Compound, Space group, Case, Theory, Remark, Result, measured
GeAs2-type SiP₂, -, "2D slab, layer count 2", PBE+D3(BJ), -, ionization potential 5.21 eV, -
Sb₂Se₃, Pnma, "2D slab, layer count 2", PBE+D3(BJ), -, cleavage energy Ecl 0.55 J m⁻², -
ordered Zr₀.₅Ti₀.₅Si, Pmc2₁, "(010)-oriented surface, 5.1 Å thick film", DFT-PBE, -, work function φ 3.91 eV, -
L12 TiZn3, Pm-3m, -, RPBE, -, density of states N(E) averaged over approximately EF ± 0.2 eV 0.762 states/eV per atom; average band velocity magnitude at EF 3.644 10⁵ m/s, -
NbWSe2Te2, P-6m2, -, DFT-PBE, doubtful: it includes the strain energy of another functional's geometry, formation energy per atom -0.47 eV atom⁻¹, -
YAgTe₂, P-42₁m, "(100)-oriented surface, 13.8 Å thick film", MACE-MPA-0 (machine-learned potential), -, surface energy γ 0.36 J m⁻², -
Y₃As₂P, Immm, -, DFT-PBEsol, -, "density of states N(E) averaged over approximately EF ± 0.4 eV 0.134 states/eV per atom; isotropically averaged Drude plasma energy 2.553 eV; orientationally averaged ρλ figure of merit 54.17 10⁻¹⁶ Ω m²; E_mix (ref. YAs and YP, both Fm-3m) 4.311 meV atom⁻¹", -
B₅P₃As₂, Imm2, "phosphorus-site sulfur (site 2 of 2), doped with 6.67% sulfur", DFT-r2SCAN, -, unit-cell parameter a 3.284 Å; b-axis length 16.38 Å; unit cell dimension c 4.620 Å; average distance from the dopant site to its 4 nearest neighbors 2.019 Å; ΔV_atom/V_atom -0.034 %, -
SnSi₅C₆, P3m1, "carbon-site boron (site 6 of 6), 1/24 substitution", DFT-HSE06, -, computed widest gap in the density of states around EF 1.547 eV; computed gap between the highest occupied and lowest unoccupied levels 0.000 eV, -
TiO, -, "film, in (10-11) orientation,, about 7 Å thick, with selenium in place of the outermost oxygen", DFT (LDA), -, computed energy gap 0.00 eV, -
PbGePBr, Pmn2₁, "2D slab, layer count 2", DFT-HSE06, -, computed Eg (direct) 1.489 eV, -
Mg₃H₄O₅, P-3m1, "neutral hydrogen vacancy (site 2 of 2), vs. pure elements, 48 atoms/cell", SevenNet-l3i5 (machine-learned potential), doubtful: it includes the strain energy of another functional's geometry, defect formation energy 2.62 eV, -
BaSrTiSnO₆, Pmmm, -, rSCAN, doubtful: it includes the strain energy of another functional's geometry, "E_mix (ref. Ba₂TiSnO₆ and Sr₂TiSnO₆, both P4/mmm) 3.520 meV atom⁻¹", -
wurtzite CdSe, -, -, LAK, -, computed widest gap in the density of states around EF 1.430 eV; computed gap between the highest occupied and lowest unoccupied levels 1.430 eV, band gap = 1.75 eV (n-type)
ordered SbSn₀.₂₅Ge₁.₇₅, P2, -, PET-OMAD-S (machine-learned potential), doubtful: the cell and its end members may not have kept one structure, "E_mix (ref. SbSn₂ and SbGe₂, both P2) 4.854 meV atom⁻¹", -
PbGe₂SeTe₂, P3m1, "neutral germanium-on-lead antisite defect, 24 atoms per supercell", DFT-r2SCAN, -, mean outward relaxation of the nearest neighbours around the defect -0.200 Å; largest displacement of a host atom 0.203 Å, -
ordered CdS₀.₅Se₀.₅, P4/mmm, -, DFT (LDA), -, average band velocity magnitude at EF 3.837 10⁵ m/s, -
W2MoGe3Si3, Cm, "(010) surface, 9.3 Å film", PET-MAD-S 1.6 (machine-learned potential), -, surface energy γ 1.80 J m⁻², -
SnSSe, P3m1, "sheet, 5 layers", DFT (LDA), -, effective mass of electrons 0.36 m₀, -
BaSi₂, P6/mmm, -, DFT (LDA), doubtful: it includes the strain energy of another functional's geometry, formation energy per atom -0.42 eV atom⁻¹, BaSi2 (Pnma): formation enthalpy = -36.6 kcal/mol (298 K)
W₂HfMoS₄Se₄, Pm, "2D slab, 1-layer", PBE+D3(BJ), -, cleavage energy Ecl 0.57 J m⁻², -
GaS, R-3m, "gallium-site indium, 1/14 substitution", vdW-DF-C09, doubtful: it includes the strain energy of another functional's geometry, substitution energy 0.40 eV, -
rock salt SnAs, Fm-3m, "(001)-oriented surface, 14.3 Å thick film", DFT-PBEsol, -, surface energy γ 0.43 J m⁻², -
1T-PtTe₂, -, "(10-10)-oriented surface, 7.0 Å thick film", DFT-PBEsol, -, density of states N(E) averaged over approximately EF ± 0.2 eV 0.197 states/eV per atom, -